According to r2SCAN, Sc3BeAl3Ge2 [P-62m] has a ΔHf of -0.61 eV/atom.